First-principles data

We ran r2SCAN on MoW₂Ta in No. 44 and found that its real part ε_1 of the complex permittivity for 633 nm light is -2.0 and its optical dielectric constant (imaginary part, 633 nm) is 25.